Computed values

AlRu [No. 221], in shear on (110) along [1-11], other stresses relaxed by DFT-r2SCAN -> length of the most stretched Ru–Ru bond at 0% shear strain 2.981 Å, length of the most stretched Ru–Ru bond at 1.4% shear strain 3.000 Å, length of the most stretched Ru–Ru bond at 3.5% shear strain 3.030 Å, length of the most stretched Ru–Ru bond at 7% shear strain 3.083 Å, length of the most stretched Ru–Ru bond at 10.5% shear strain 3.138 Å, length of the most stretched Ru–Ru bond at 14% shear strain 3.196 Å
monoclinic ZrO2, Re(Zr), in its lowest form at each charge by DD-r2SCAN (remark: the supercell may bias an open shell's anisotropy; not checked against measurements) -> rate of change of formation energy with (001) in-plane biaxial tensile strain at charge 0 83 meV/%, strain coefficient of the formation energy for uniaxial stress along [100], tension positive, charge state q = 0 -9 meV/%
a-Al2O3 slab with 7.2 surface OH per nm², SnCl4 adsorbed, 1.11 nm² cell by HSE06-D3(BJ)//r2SCAN+rVV10 (remark: not checked against measurements; one patch of a glass that a learned potential made; the slab has a lower form) -> molecular ΔE_ads (negative for binding) -1.65 eV
OH-terminated m-HfO2(-111) (terminal OH: 2.3 nm⁻², bridging OH: 2.3 nm⁻²), N atom (bonded to C and N, and to Hf of the surface) of intact adsorbed 1,2,4-triazole, coverage 0.76 per nm² by r2SCAN on r2SCAN+rVV10 geometries -> ground-state q_Bader(N) -0.83 e, Bader charge on core-ionised N, counting the hole's positive charge -0.82 e, adsorbate Bader electron gain in the core-hole state (overstates charge transfer) 0.15